How well do first-principles methods describe Li2HgSnSe4 (Pmn21)?

### Density
| source | value | notes |
|---|---|---|
| r2SCAN+rVV10 | 5.2 g/cm³ | calculated |
| lab | 5.219 g/cm³ | single crystal, calculated from X-ray cell |

### Band gap
| source | value | notes |
|---|---|---|
| DFT-HSE06 | 1.90 eV | calculated |
| r2SCAN+rVV10 | 1.39 eV | calculated |
| lab | 1.93 eV | single crystal |